Computed values

We ran PBEsol on the Si adatom on Rh-terminated Pnma Rh2Si(100) (ideal cut, lowest-energy termination) (remark: the same calculation in r2SCAN missed its lab check on pure metals' adatoms) and found that its migration energy Em for motion along [010] is 1.17 eV, its sum of formation and migration energies for diffusion along [010], stoichiometric composition at 300 °C is 2.46 eV, its migration barrier across [010] is 1.43 eV and its Q⊥ (E_f + Em) for diffusion perpendicular to [010], stoichiometric crystal at 300 °C is 2.72 eV.
We ran PBEsol on r²SCAN geometries on Ta migration by the vacancy mechanism in TaN (P-62m) (self-diffusion) (remark: not checked against measurements; activation energies built on it missed their lab check) and found that its Em in the (001) plane is 3.54 eV and its upper bound on the barrier to 3D long-range migration, Em is 4.14 eV.
When O interstitial migration in Si (path: the lowest for long-range travel, charge 0) is calculated with HSE06, the E_mig is 2.67 eV.
When Ru diffusion via vacancies in Ta (Im-3m) (on Ta's site, paired with a vacancy of Ta) is calculated with optB86b-vdW on r²SCAN geometries (remark: not checked against measurements), the migration barrier in all three dimensions is 1.83 eV, the peak energy of the highest impurity–vacancy exchange step, measured from the most strongly bound impurity–vacancy pair is 1.83 eV and the Eb(solute–vacancy), with Eb > 0 for attraction is 0.26 eV.
We ran RPBE on r²SCAN geometries on Ru migration by the vacancy mechanism in ZrB2 (P6/mmm) (on Zr's site, paired with a vacancy of Zr) (remark: not checked against measurements; an upper bound; activation energies built on it missed their lab check) and found that its Em in the (001) plane is 4.95 eV, its upper bound on the barrier to 3D long-range migration, Em is 7.35 eV and its peak energy of the highest impurity–vacancy exchange step, measured from the most strongly bound impurity–vacancy pair is 3.80 eV.
When Ag diffusion via vacancies in TiC (Fm-3m) (on C's site, paired with a vacancy of C) is calculated with r²SCAN (remark: not checked against measurements; activation energies built on it missed their lab check), the migration barrier in all three dimensions is 3.12 eV and the peak energy of the highest impurity–vacancy exchange step, measured from the most strongly bound impurity–vacancy pair is 1.72 eV.
We ran PBEsol on r²SCAN geometries on Ti migration by the interstitial mechanism in ZrN (Fm-3m) (remark: not checked against measurements) and found that its migration barrier in all three dimensions is 0.67 eV and its transition-state solution energy of Ti, highest saddle, vs. elemental bulk Ti is 8.77 eV.
When an adsorbed Si atom on C49 ZrSi2(021) with Si termination (top atoms shifted to the lowest form found in the cut's own cell) is calculated with PBEsol (remark: the same calculation in r2SCAN missed its lab check on pure metals' adatoms; uses lower magnetic states in which it wasn't relaxed), the migration energy Em for motion along [100] is 0.31 eV, the sum of formation and migration energies for diffusion along [100], stoichiometric composition at 300 °C is 0.52 eV and the Em along [100] (from the lowest metastable state on the path) is 0.20 eV.
We ran PBEsol on r²SCAN geometries on In migration by the vacancy mechanism in CuAl2 (I4/mcm) (on Al's site, paired with a vacancy of Al) (remark: not checked against measurements; activation energies built on it missed their lab check) and found that its Em in the (110) plane is 0.84 eV, its upper bound on the barrier to 3D long-range migration, Em is 1.19 eV and its peak energy of the highest impurity–vacancy exchange step, measured from the most strongly bound impurity–vacancy pair is 0.91 eV.
When N interstitial migration in alpha-Al2O3 (path: the lowest for long-range travel, charge -3) is calculated with PBEsol (remark: not checked against measurements), the E_mig is 2.28 eV, the migration volume (positive if pressure raises the barrier) is 1.5 Å³, the biaxial strain sensitivity of the activation energy for migration, (001) plane, tension positive is 0 meV/%, the min. dE_m/dε over orientations (uniaxial stress ∥ [100], tensile ε > 0) is -58 meV/% and the max. dE_m/dε over orientations (uniaxial stress ∥ [100], tensile ε > 0) is 94 meV/%.
We ran RPBE on the Si vacancy on Si-terminated ThSi2-type LaSi2(112) (ideal cut, lowest-energy termination) (remark: the same calculation in r2SCAN missed its lab check on pure metals' adatoms; a lower path may exist; this ideal face wouldn't be stable in equilibrium) and found that its migration energy Em for motion along [-110] is 3.10 eV and its sum of formation and migration energies for diffusion along [-110], stoichiometric composition at 300 °C is 3.96 eV.
When diffusion of the interstitial H in bulk CsCl-type NiAl is calculated with r²SCAN (remark: not checked against measurements), the E_mig is 0.55 eV.